DFT-r2SCAN gives tetragonal Ca$_2$SiO$_3$Cl$_2$ (I4/m, #87) a ρ$_{calc}$ of 2.82 g/cm3.

DFT-r2SCAN predicts that monoclinic AgMgGe$_2$O$_6$ (C2/c, #15) (remark: elastically unstable) has a ρ$_{calc}$ of 5.15 g/cm3.

DFT-r2SCAN predicts that tetragonal Mg$_2$Ir$_5$InB$_2$ (P4/mbm, #127) has a ρ$_{calc}$ of 13.9 g/cm3.

DFT-r2SCAN gives rhombohedral Mg$_3$AsN (R-3c, #167) a ρ$_{calc}$ of 3.61 g/cm3.